r2SCANh predicts that O3ScTi (#31) has a calculated band gap of 0.76 eV.
r2SCAN gives Mg2Pd9Sc (#166) (at 4 GPa) a calculated band gap of 0.00 eV.
r2SCAN-L gives ordered Hf2.5Ti0.5Rh2 (#123) a mean density of states in a window of roughly ±0.2 eV centred on EF of 0.819 states/eV per atom.
HLE17 gives Cl6MnTi (#148) (+1.12% shear strain between [11-20] and [0001]) a net spin moment of 0.62 Bohr magnetons per atom.